Simulation summary

TmNi₂B₂C (space group No. 139) / DFT (r2SCAN) / unscreened Drude ħω_p: 4.77 eV / unscreened plasma energy (minimum over polarisation directions): 4.60 eV / lowest plasmon energy ħω_pl: 19.82 eV / solar absorptivity of the opaque material: 45 % / visible light transmittance of a 10 nm film: 26 % / hyperbolic spectral bandwidth Δ(ħω): 0.00 eV
Mg₂FeO₄ (space group No. 227) / r²SCAN+U / unscreened Drude ħω_p: 1.84 eV / lowest plasmon energy ħω_pl: 1.94 eV / transparency bandwidth above the plasmon resonance: 1.88 eV / solar absorptivity of the opaque material: 60 % / visible light transmittance of a 10 nm film: 98 % / average imaginary part of the interband relative permittivity (800–2500 nm): 7.3
Pt₂Ag₄Au₃ (space group No. 2) / DFT (r2SCAN) / unscreened Drude ħω_p: 6.50 eV / unscreened plasma energy (minimum over polarisation directions): 6.24 eV / plasmonic figure of merit −ε′/ε″ at 633 nm: 0.57 / solar absorptivity of the opaque material: 32 % / visible light transmittance of a 10 nm film: 31 % / hyperbolic spectral bandwidth Δ(ħω): 0.00 eV
Ti₂Ni₉Pd (space group No. 123) / DFT (r2SCAN) / unscreened Drude ħω_p: 3.41 eV / unscreened plasma energy (minimum over polarisation directions): 1.99 eV / lowest plasmon energy ħω_pl: 10.76 eV / plasmonic figure of merit −ε′/ε″ at 633 nm: 0.11 / solar absorptivity of the opaque material: 34 % / visible light transmittance of a 10 nm film: 13 %
YRh₂Zn₂ (space group No. 127) / DFT (r2SCAN) / unscreened Drude ħω_p: 4.00 eV / unscreened plasma energy (minimum over polarisation directions): 2.96 eV / lowest plasmon energy ħω_pl: 9.81 eV / solar absorptivity of the opaque material: 45 % / visible light transmittance of a 10 nm film: 23 % / hyperbolic spectral bandwidth Δ(ħω): 0.00 eV
rock salt LuSe / DFT (r2SCAN) / unscreened Drude ħω_p: 6.85 eV / lowest plasmon energy ħω_pl: 13.13 eV / plasmonic figure of merit −ε′/ε″ at 633 nm: 2.1 / solar absorptivity of the opaque material: 28 % / visible light transmittance of a 10 nm film: 69 % / average imaginary part of the interband relative permittivity (800–2500 nm): 3.7
Sr3ZnGa (space group Cmcm) / r²SCAN+rVV10 / unscreened Drude ħω_p: 2.69 eV / unscreened plasma energy (minimum over polarisation directions): 2.53 eV / lowest plasmon energy ħω_pl: 9.33 eV / plasmonic figure of merit −ε′/ε″ at 633 nm: 0.77 / solar absorptivity of the opaque material: 36 % / visible light transmittance of a 10 nm film: 43 %
La₂Pt₂Bi (space group No. 127) / r²SCAN+rVV10 / unscreened Drude ħω_p: 4.04 eV / unscreened plasma energy (minimum over polarisation directions): 3.62 eV / lowest plasmon energy ħω_pl: 10.74 eV / plasmonic figure of merit −ε′/ε″ at 633 nm: 0.08 / solar absorptivity of the opaque material: 44 % / visible light transmittance of a 10 nm film: 30 %
ordered Mg₀.₅Zn₂.₅Ti₂ (space group No. 123) / DFT (r2SCAN) / unscreened Drude ħω_p: 4.18 eV / unscreened plasma energy (minimum over polarisation directions): 2.43 eV / lowest plasmon energy ħω_pl: 14.59 eV / plasmonic figure of merit −ε′/ε″ at 633 nm: 0.01 / solar absorptivity of the opaque material: 42 % / visible light transmittance of a 10 nm film: 23 %
Co₂AlGe (space group No. 123) / DFT (r2SCAN) / unscreened Drude ħω_p: 5.64 eV / unscreened plasma energy (minimum over polarisation directions): 5.16 eV / lowest plasmon energy ħω_pl: 20.64 eV / solar absorptivity of the opaque material: 49 % / visible light transmittance of a 10 nm film: 32 % / hyperbolic spectral bandwidth Δ(ħω): 0.00 eV
L21 TbPd₂Sn / DFT (r2SCAN) / unscreened Drude ħω_p: 4.45 eV / lowest plasmon energy ħω_pl: 12.90 eV / plasmonic figure of merit −ε′/ε″ at 633 nm: 0.39 / solar absorptivity of the opaque material: 44 % / visible light transmittance of a 10 nm film: 41 % / average imaginary part of the interband relative permittivity (800–2500 nm): 32
TiPt₅ (space group No. 65) / DFT (r2SCAN) / unscreened Drude ħω_p: 4.73 eV / unscreened plasma energy (minimum over polarisation directions): 3.91 eV / plasmonic figure of merit −ε′/ε″ at 633 nm: 0.07 / solar absorptivity of the opaque material: 34 % / visible light transmittance of a 10 nm film: 10 % / hyperbolic spectral bandwidth Δ(ħω): 0.00 eV
La₂Ni₂Zn (space group No. 65) / DFT (r2SCAN) / unscreened Drude ħω_p: 3.87 eV / unscreened plasma energy (minimum over polarisation directions): 2.94 eV / lowest plasmon energy ħω_pl: 12.34 eV / plasmonic figure of merit −ε′/ε″ at 633 nm: 0.36 / solar absorptivity of the opaque material: 37 % / visible light transmittance of a 10 nm film: 25 %
VNi₂PdPt (space group No. 11) / DFT (r2SCAN) / unscreened Drude ħω_p: 2.92 eV / unscreened plasma energy (minimum over polarisation directions): 2.22 eV / plasmonic figure of merit −ε′/ε″ at 633 nm: 0.24 / solar absorptivity of the opaque material: 30 % / visible light transmittance of a 10 nm film: 10 % / hyperbolic spectral bandwidth Δ(ħω): 0.00 eV
La₃NiGa₁₀ (space group No. 47) / DFT (r2SCAN) / unscreened Drude ħω_p: 3.34 eV / unscreened plasma energy (minimum over polarisation directions): 2.00 eV / lowest plasmon energy ħω_pl: 13.81 eV / solar absorptivity of the opaque material: 43 % / visible light transmittance of a 10 nm film: 20 % / hyperbolic spectral bandwidth Δ(ħω): 0.00 eV
ScTi₂N (space group No. 65) / DFT (r2SCAN) / unscreened Drude ħω_p: 3.72 eV / unscreened plasma energy (minimum over polarisation directions): 3.16 eV / lowest plasmon energy ħω_pl: 13.74 eV / plasmonic figure of merit −ε′/ε″ at 633 nm: 0.25 / solar absorptivity of the opaque material: 46 % / visible light transmittance of a 10 nm film: 31 %
Co₆NiRh (space group No. 187) / DFT (r2SCAN) / unscreened Drude ħω_p: 5.52 eV / unscreened plasma energy (minimum over polarisation directions): 5.39 eV / plasmonic figure of merit −ε′/ε″ at 633 nm: 0.26 / solar absorptivity of the opaque material: 31 % / visible light transmittance of a 10 nm film: 11 % / hyperbolic spectral bandwidth Δ(ħω): 0.00 eV
La6SiAs2S3 (space group C2/m) / r²SCAN+rVV10 / unscreened Drude ħω_p: 3.58 eV / unscreened plasma energy (minimum over polarisation directions): 3.49 eV / lowest plasmon energy ħω_pl: 11.94 eV / solar absorptivity of the opaque material: 66 % / visible light transmittance of a 10 nm film: 58 % / hyperbolic spectral bandwidth Δ(ħω): 0.00 eV
La2AuGa10 (space group I4/mmm) / DFT (r2SCAN) / unscreened Drude ħω_p: 4.37 eV / unscreened plasma energy (minimum over polarisation directions): 1.97 eV / lowest plasmon energy ħω_pl: 13.49 eV / plasmonic figure of merit −ε′/ε″ at 633 nm: 0.12 / solar absorptivity of the opaque material: 35 % / visible light transmittance of a 10 nm film: 15 %
ordered Mg₇Ga₀.₅Al₀.₅ (space group No. 38) / DFT (r2SCAN) / unscreened Drude ħω_p: 6.05 eV / unscreened plasma energy (minimum over polarisation directions): 5.99 eV / lowest plasmon energy ħω_pl: 11.48 eV / plasmonic figure of merit −ε′/ε″ at 633 nm: 2.7 / solar absorptivity of the opaque material: 11 % / visible light transmittance of a 10 nm film: 20 %
Ca6ZnGa (space group I4/mmm) / DFT (r2SCAN) / unscreened Drude ħω_p: 3.36 eV / unscreened plasma energy (minimum over polarisation directions): 2.81 eV / lowest plasmon energy ħω_pl: 10.11 eV / plasmonic figure of merit −ε′/ε″ at 633 nm: 1.7 / solar absorptivity of the opaque material: 29 % / visible light transmittance of a 10 nm film: 59 %
AuSn (space group No. 63) / DFT (r2SCAN) / unscreened Drude ħω_p: 8.85 eV / unscreened plasma energy (minimum over polarisation directions): 7.95 eV / lowest plasmon energy ħω_pl: 11.13 eV / plasmonic figure of merit −ε′/ε″ at 633 nm: 2.0 / solar absorptivity of the opaque material: 18 % / visible light transmittance of a 10 nm film: 26 %
ScZrIr (space group No. 62) / DFT (r2SCAN) / unscreened Drude ħω_p: 2.84 eV / unscreened plasma energy (minimum over polarisation directions): 2.28 eV / lowest plasmon energy ħω_pl: 13.70 eV / solar absorptivity of the opaque material: 50 % / visible light transmittance of a 10 nm film: 28 % / hyperbolic spectral bandwidth Δ(ħω): 0.00 eV
LaYGeSe (space group R3m) / r²SCAN+rVV10 / unscreened Drude ħω_p: 1.65 eV / unscreened plasma energy (minimum over polarisation directions): 1.49 eV / lowest plasmon energy ħω_pl: 14.55 eV / solar absorptivity of the opaque material: 63 % / visible light transmittance of a 10 nm film: 46 % / hyperbolic spectral bandwidth Δ(ħω): 0.00 eV